Computed values

| crystal | case | functional | remark | result |
|---|---|---|---|---|
| amorphous In-Zn-O with In:Zn = 2:1 | In atom (bonded to 4 O and 1 H; to 4 O without the defect; 1.95 Å from the defect) at an O vacancy holding one H (charge -1; as H on metal; the missing O was bonded to 3 In; nearest metals In at 1.7 Å, In at 1.9 Å, In at 2.2 Å, In at 3.3 Å and In at 3.7 Å) | LAK on r²SCAN geometries | such values missed their lab check, which had only other elements; a learned potential made the glass; it may ionize in a larger cell; metals trap two of the electrons, and in HSE06 such forms are almost never as stable as charge +1 | quadrupole coupling C_Q of ¹¹⁵In -247 MHz |
| a-InGaZnO (In:Ga:Zn = 2:3:1) | In atom (bonded to 5 O; 4.00 Å from the defect) at an O vacancy (charge 0; the missing O was bonded to 2 In, 1 Ga and 1 Zn; nearest metals In at 1.9 Å, Ga at 2.2 Å, Zn at 2.4 Å, In at 2.8 Å and Ga at 3.5 Å) | HSE06 on r²SCAN geometries | such values missed their lab check, which had only other elements; a learned potential made the glass | quadrupole coupling C_Q of ¹¹⁵In 171 MHz |
| amorphous In-Ga-O with In:Ga = 3:1 | In atom (bonded to 5 O at 2.05 to 2.30 Å), no defects, quench #5 | HSE06 on r²SCAN geometries | such values missed their lab check, which had only other elements; a learned potential made the glass; the sign means little, as η is near 1 | quadrupole coupling C_Q of ¹¹⁵In -317 MHz |
| amorphous In-Ga oxide (In:Ga = 2:1) | In atom (bonded to 6 O; 2.66 Å from the defect) at interstitial H (charge +1; as a hydroxyl; nearest metals Ga at 2.2 Å, Ga at 2.5 Å, In at 2.7 Å, In at 2.8 Å and Ga at 2.8 Å) | r²SCAN | such values missed their lab check, which had only other elements; a learned potential made the glass | quadrupole coupling C_Q of ¹¹⁵In 219 MHz; field-gradient asymmetry η 0.85 |
| amorphous In-Ga-Zn oxide (In:Ga:Zn = 4:1:1) | In atom (bonded to 6 O at 2.10 to 2.48 Å), defect-free, quenched sample 5 | r²SCAN | such values missed their lab check, which had only other elements; a learned potential made the glass; the sign means little, as η is near 1 | quadrupole coupling C_Q of ¹¹⁵In 178 MHz; field-gradient asymmetry η 0.99 |
| amorphous In-Ga-Zn oxide (In:Ga:Zn = 3:1:1) | In atom (bonded to 6 O at 2.07 to 2.40 Å), defect-free, quenched sample 8 | r²SCAN | such values missed their lab check, which had only other elements; a learned potential made the glass | quadrupole coupling C_Q of ¹¹⁵In 131 MHz; field-gradient asymmetry η 0.82 |
| a-InGaZnO (In:Ga:Zn = 10:1:1) | In atom (bonded to 5 O; 3.03 Å from the defect) at an O vacancy with one H 2.5 Å away (charge -1; as H on metal; the missing O was bonded to 3 In and 1 Ga; the metals nearest to the vacant site are Ga at 1.6 Å, In at 2.1 Å, In at 2.2 Å, In at 2.4 Å and In at 3.6 Å) | LAK on r²SCAN geometries | such values missed their lab check, which had only other elements; a learned potential made the glass; the structure isn't a minimum in HSE06; metals trap two of the electrons, and in HSE06 such forms are almost never as stable as charge +1 | quadrupole coupling C_Q of ¹¹⁵In -200 MHz |
| amorphous In-Ga oxide (In:Ga = 1:2) | In atom (bonded to 6 O; 3.79 Å from the defect) at interstitial H (charge -1; as H on metal; nearest metals In at 1.9 Å, In at 2.0 Å, Ga at 3.2 Å, Ga at 3.2 Å and In at 3.5 Å) | r²SCAN | such values missed their lab check, which had only other elements; a learned potential made the glass; usually not the lowest form at this charge; includes a lasting rearrangement of the glass | quadrupole coupling C_Q of ¹¹⁵In -245 MHz; field-gradient asymmetry η 0.26 |
| amorphous In-Zn-O with In:Zn = 5:1 | In atom (bonded to 6 O; 3.61 Å from the defect) at interstitial H (charge -1; as H on metal; nearest metals Zn at 1.8 Å, In at 2.0 Å, In at 3.3 Å, In at 3.3 Å and In at 3.4 Å) | r²SCAN | such values missed their lab check, which had only other elements; a learned potential made the glass; usually not the lowest form at this charge | quadrupole coupling C_Q of ¹¹⁵In -194 MHz; field-gradient asymmetry η 0.61 |
| a-InGaZnO (In:Ga:Zn = 3:2:1) | In atom (bonded to 5 O at 2.00 to 2.24 Å), no defects, quench #6 | HSE06 on r²SCAN geometries | such values missed their lab check, which had only other elements; a learned potential made the glass | quadrupole coupling C_Q of ¹¹⁵In -369 MHz |
| a-InGaZnO4 (cooling rate 3 K/ps) | In atom (bonded to 4 O; to 5 O without the defect; 2.40 Å from the defect) at an O vacancy holding one H (charge +1; as H on metal; the missing O was bonded to 2 In and 2 Zn; nearest metals Zn at 1.9 Å, In at 2.0 Å, Zn at 2.3 Å, In at 2.4 Å and Ga at 3.4 Å) | HSE06 on r²SCAN geometries | such values missed their lab check, which had only other elements; a learned potential made the glass | quadrupole coupling C_Q of ¹¹⁵In 358 MHz |